Computed values

HSE06 hybrid DFT predicts that Al6CaNi2Sr (space group Amm2, no. 38) has a cell volume per atom of 19.1 Å3/atom.
r2SCAN meta-GGA gives CuPtRhTi (space group Pmmm, no. 47) an electronic DOS in a window of about ±0.2 eV centered on the Fermi energy of 0.201 states/eV per atom and an average Fermi velocity of 4.187 10⁵ m/s.
HSE06 hybrid DFT gives FHfN (space group R-3m, no. 166) a formation enthalpy of -2.64 eV atom⁻¹.
SCAN0 gives CO2 (space group Pa-3) a computed direct band gap of 9.787 eV.
optB88-vdW gives GaIn3PdSr (space group Cm, no. 8) (-0.5% axial strain in the [010] direction) an electronic DOS in a window of about ±0.4 eV centered on the Fermi energy of 0.402 states/eV per atom.
DFT (PBEsol) gives Au2Pd3Sn3 (space group R-3m, no. 166) a cell volume per atom of 18.2 Å3/atom.
DFT (PBEsol) gives AlCuNb (space group Imma, no. 74) (in the ZrCuAl lattice) a bulk modulus B0 of 105 GPa.
AM05 gives HfPt6Y (space group P4/mmm, no. 123) an electronic DOS in a window of about ±0.2 eV centered on the Fermi energy of 0.482 states/eV per atom.
MACE-MPA-0 (machine-learned potential) predicts that Al4CuNiRu2 (space group P4mm, no. 99) has a cell volume per atom of 13.1 Å3/atom.
r2SCAN meta-GGA predicts that Au4MnTiZn2 (space group P4/mmm, no. 123) has a density ρ of 13.09 g cm⁻³, a ⟨dNN⟩ of 2.755 Å, a unit-cell edge length a of 4.581 Å, a lattice constant c of 6.174 Å and a ⟨d⟩ from the Ti site to its 8 NNs of 2.749 Å.
r2SCAN meta-GGA predicts that SnGeCSi5 (space group P222) (-3% uniaxial strain along [001]) has a longest Si–X distance (X = first-shell neighbor) of 2.365 Å and an avg. transverse strain εT of 0.903 %.
SCAN gives Ge2Hf3N8Si (space group R3m, no. 160) (remark: doubtful: the gap is so narrow that the bands may be crossed or inverted) a computed E_gap of 0.04 eV.
DFT (PBEsol) gives BaCuPS4 (space group I-4) a computed E_gap of 1.94 eV.
PET-OMAD-S (machine-learned potential) gives AlIrLiNb (space group F-43m, no. 216) a modulus of rigidity (Hill average) of 76.57 GPa, a modulus of elasticity (Hill average) of 198.5 GPa, a C11 of 221.2 GPa, a C12 of 132.9 GPa, a C44 of 110.7 GPa and a Hill-averaged Poisson ratio of 0.296.
r2SCANh gives AlIn5N6 (space group Pm, no. 6) a computed direct band gap of 0.942 eV.
DFT (PBEsol) predicts that B1 thallous chloride ((110) plane strained biaxially by +2%) (remark: doubtful) has an εs of 22.6. In the lab, unstrained TlCl (Pm-3m) shows a static permittivity of 32.2 (293 K, at 1 to 100 kHz).
MACE-MPA-0 (machine-learned potential) gives NiW8 (space group I4/mmm, no. 139) a cell volume per atom of 15.6 Å3/atom.
r2SCAN meta-GGA predicts that AgCdPS4 (space group I-4, no. 82) has a bulk modulus B0 of 35 GPa.
HSE06 hybrid DFT gives Nb2Ru3Sn2 (space group R3m) a computed direct band gap of 1.448 eV.
DFT (PBEsol) predicts that CsIrS2 (space group P63/mmc, no. 194) has a cell volume per atom of 21.5 Å3/atom.
HSE06 hybrid DFT gives CoIn2O6Sr2 (space group C2/m, no. 12) a net magnetic moment μ of 0.27 μB/atom.
DFT (PBEsol) gives Hg3Mg2S4Se (space group I-4m2, no. 119) a conduction-band effective mass of 0.08 m₀.
r2SCAN+rVV10 gives MoS4Se2Ta2 (space group P-6m2, no. 187) a cell volume per atom of 20.5 Å3/atom.
DFT (PBEsol) gives Mo3Nb (space group Immm, no. 71) a cell volume per atom of 15.8 Å3/atom.